DFT results

## Y2B5 in P21/c
DFT (r2SCAN) results
states at the Fermi level per eV per atom of its element (Y 4d): 0.39
states at the Fermi level per eV per atom of its element (B 2p): 0.080

## B2 RhTi
DFT (r2SCAN) results
remark: elastically unstable
density: 8.48 g/cm³
measured: RhTi (phase not stated): density = 8.31 g/cm³

## Ho3K3Se8Zr in #166
r²SCAN+rVV10 results
electron density of states mass: 0.80 m_e
effective density of conduction states at 300 K: 1.8e+19 per cm³
distance to the next conduction band: 0.10 eV
hole mass: 0.66 m_e
hole density of states mass: 1.5 m_e
effective density of valence states at 300 K: 4.8e+19 per cm³

## trigonal F6GeK2
r²SCAN + SOC results
valence spin splitting: 0.00 meV
valence spin splitting coefficient α: 0.00 eV Å
conduction spin splitting: 0.00 meV
conduction spin splitting coefficient α: 0.00 eV Å

## C10H23NO4 in #2
r²SCAN+rVV10 results
mean electron mass: 3.70 m_e

## Cs2GaH3O14P4 in #14
DFT (r2SCAN) results
nearest neighbours (H–O): 1.02 Å
nearest neighbours (P–O): 1.49 Å
nearest neighbours (Ga–O): 1.96 Å
nearest neighbours (Cs–O): 3.14 Å

## InIBr2 in C2/m
hybrid DFT (HSE06) results
calculated least direct gap: 3.16 eV
calculated band gap with spin-orbit coupling: 2.80 eV
calculated least direct gap with spin-orbit coupling: 3.01 eV

## C24H40N2O12 in #2
hybrid DFT (HSE06) results
calculated least direct gap: 3.28 eV
calculated band gap with spin-orbit coupling: 3.23 eV

## CuMnFeS4 in P4122
DFT (r2SCAN) results
electrons per atom (filled shells, Cu 3d): 9.6
band centre from the Fermi level (filled shells, Cu 3d): -2.51 eV
electrons per atom (filled shells, Mn 3d): 5.3
band centre from the Fermi level (filled shells, Mn 3d): -3.71 eV
electrons per atom (filled shells, Fe 3d): 6.1
band centre from the Fermi level (filled shells, Fe 3d): -4.49 eV

## O8TlV4 in #8
hybrid DFT (HSE06) results
calculated band gap: 1.4 eV

## Al6MnTi in #123
DFT (r2SCAN) results
bulk modulus: 109 GPa

## Gd2SnS5 in Pbam
DFT (r2SCAN) results
electrons per atom (filled shells, S 3p): 4.6
band centre from the valence band top (filled shells, S 3p): -2.60 eV